First-principles data

r²SCAN+U fit to orders, Monte Carlo predicts that Ti3Ta2V4WO20 (Cmmm) (transition: Néel) has a T_N (fit to magnetic configurations) of 84 K.